DFT results

According to PBEsol ΔSCF on r²SCAN+rVV10 geometries, a surface O atom (bonded to Si, and to Hf of the adsorbate; 0.2 Å below the adsorbate-free surface's top heavy atom) beside the adsorbed product of the step O-Hf(C5H5)(NMe2)2* + H → O-Hf(C5H5)(NMe2)(NMeCH2)* + H2 (earlier: HfCp(NMe2)3 binds at O-H and loses NMe2 as HNMe2) on α-cristobalite SiO2(101) surface with 4.9 single silanol groups per nm² (coverage 0.61 per nm²) (remark: its lab check passed, but had no case like this; the product may have lower forms) has an O 1s core-electron binding energy (CEBE) from the adsorbate-free substrate's vacuum level on a scale anchored to one measured line of 536.58 eV and an O 1s core-level shift with respect to the substrate line of -1.37 eV.